hexagonal lithium antimonide(0001) slab, 4.2 Å film
functional: DFT (PBE)
EA: 1.8 eV
measured: Li3Sb (hexagonal, P63/mmc): electron affinity 2.9 eV (n-type photocathode)

AlGaAs2 (P1, no. 1), As-site Si (site 4 of 4), 1 in 16
functional: optB88-vdW
remark: doubtful: it includes the strain energy of another functional's geometry
energy of substitution: 1.7 eV

Cd2SeTe(11-20) slab (P3m1, no. 156), 6.8 Å film
functional: HSEsol
VBM depth below vacuum: 6.2 eV

ZnO (F-43m), (110) surface, 9.7 Å film
functional: PBEsol+D3
EA: 4.5 eV
measured: ZnO (wurtzite, P63mc): electron affinity 4.35 eV

PtPdSi (I-4m2)
functional: DFT (PBE)
lowest optical-branch frequency at the BZ center (negative for an imaginary mode): 165.1 cm⁻¹

yttrium oxytelluride (Y2O2Te) (I4/mmm, no. 139)
functional: MACE-MPA-0 (machine-learned potential)
V/N: 19 Å^3/atom

α-sodium aluminate
functional: DFT (PBE)
V/N: 10 Å^3/atom

NbWS4 (P-6m2), neutral Nb vacancy, 24-atom cell
functional: MS2
electronic DOS in a window of about ±0.4 eV centered on the Fermi energy: 0.264 states/eV per atom